Simulation summary

formula; case; functional; remark; infrared intensity (per cell, field normal to the surface) [km/mol]
α-cristobalite SiO2(101) surface with 4.9 single silanol groups per nm²; band of the O-H stretch of hydrogen-bonded OH bonded to Hf and Si (one mode per cell) at the reacting site before the step O-HfCl3* + H2O2 → O-HfCl2(OOH)* + HCl (earlier: HfCl4 binds at O-H and loses Cl as HCl), 1.6 nm² cell; r²SCAN+rVV10; not checked against measurements; 0.2